DFT results

[PBEsol+DMFT] VSiTe [P4/nmm]: largest screened d-shell local moment in the paramagnetic phase = 0.337 Bohr magnetons, maximum equal-time d-shell moment = 1.895 Bohr magnetons, mass enhancement m*/m = 1.316
[PBEsol+DMFT] B2 MnPd: largest screened d-shell local moment in the paramagnetic phase = 3.910 Bohr magnetons, maximum equal-time d-shell moment = 3.993 Bohr magnetons
[PBEsol+DMFT] Fe13Co3 [P4/mmm]: largest screened d-shell local moment in the paramagnetic phase = 2.105 Bohr magnetons, maximum equal-time d-shell moment = 2.507 Bohr magnetons
[PBEsol+DMFT] FeCoSb4 [P2/m], (110) surface, 5.6 Å film: largest screened d-shell local moment in the paramagnetic phase = 0.400 Bohr magnetons, maximum equal-time d-shell moment = 1.755 Bohr magnetons